Computed values

hexagonal Mg₄AsCl₅ [P6̄2m]
functional: vdW-DF-cx
effective mass of electrons: 0.31 m₀

tetragonal Ba₂SnMnO₆ [P4/mmm]
functional: SevenNet-l3i5 (machine-learned potential)
remark: not the ground state
bulk modulus B: 128 GPa

hexagonal Ta₂CO [P6̄m2]
functional: DFT (r2SCAN)
remark: doubtful: it includes the strain energy of another functional's geometry
formation energy from the elements: -1.29 eV atom⁻¹

phosgenite-type Pb₂CO₃Br₂, under 2.5 GPa pressure
functional: DFT (PBEsol)
computed smallest valence-to-conduction band gap at the same k-point: 2.694 eV

orthorhombic LiInSnO₄ [Pmc2₁]
functional: DFT (r2SCAN)
ρ: 5.988 g/cc
mean nearest-neighbor separation: 1.999 angstrom
a-axis lattice constant: 3.189 angstrom
b-axis length: 5.137 angstrom
c: 10.31 angstrom
mean distance between the lithium site and the 3 closest atoms: 1.994 angstrom

orthorhombic barium zinc oxysulfide [Cmcm], (100)-plane biaxial strain: +1.2%
functional: PBE0@PBE
computed smallest valence-to-conduction band gap at the same k-point: 4.484 eV

antiperovskite Fe₃AlC
functional: DFT (PBE)
formation energy from the elements: -0.19 eV atom⁻¹

GaAlAs2 [P3m1], +4.5% biaxial strain in the (0001) plane
functional: PET-OMat-S (machine-learned potential)
atomic volume: 25.4 Å³/atom